compound & case & method & closest N-Cu approach [Å] & Q_Bader of solute N [e] & nitrogen solute atomic volume from Voronoi tessellation [Å^3] \\
\hline
interstitial N at an asymmetric Σ75 (3 4̄ 0)/(2 1̄1 10) GB in fcc Cu, 52.2° & ML-potential energy ranking 1 of 90 (1 = lowest energy), solute loading 1.04 atoms per nm² & r2SCAN & 2.01 & -1.22 & 8.0 \\